## AlNbVO6 [P42nm]
r²SCAN+U results
Curie–Weiss θ: -5.8 K

## Fe4Rh2Pd3 [No. 164]
r²SCAN results
Fe 3d electron count per atom (filled states): 6.4
DOS-weighted average of E − EF over occupied Fe 3d states: -3.75 eV
Rh 4d electron count per atom (filled states): 8.4
DOS-weighted average of E − EF over occupied Rh 4d states: -2.80 eV
Pd 4d electron count per atom (filled states): 9.3
DOS-weighted average of E − EF over occupied Pd 4d states: -3.51 eV

## FeScTeO6 [No. 102]
r²SCAN+U results
Curie–Weiss θ: -51 K

## K8P2Po [No. 71]
r²SCAN+rVV10 results
minimum K–K interatomic distance: 3.28 Å
first-neighbor distance r(K–P): 3.31 Å
first-neighbor distance r(K–Po): 3.59 Å